acetylacetone (enol) adsorbed on bare CoSi2(111), ending in a Si-Co-Si trilayer (not dissociated, surface concentration 0.91E14 cm-2) was studied in rev-vdW-DF2, where its shortest bond from adsorbate O to surface Si equals 1.72 angstrom. OH adsorbed on CoSi(100) exposing both Co and Si atoms was studied in rev-vdW-DF2, where its shortest O–Si bond length between adsorbate and surface equals 1.74 angstrom, its shortest O–Co bond length between adsorbate and surface equals 2.16 angstrom and its O–H bond length in the adsorbate equals 0.98 angstrom. Si-terminated hexagonal MoSi2(10-11) with adsorbed OH was studied in rev-vdW-DF2, where its shortest O–Si bond length between adsorbate and surface equals 1.75 angstrom, its shortest O–Mo bond length between adsorbate and surface equals 2.31 angstrom and its O–H bond length in the adsorbate equals 0.98 angstrom.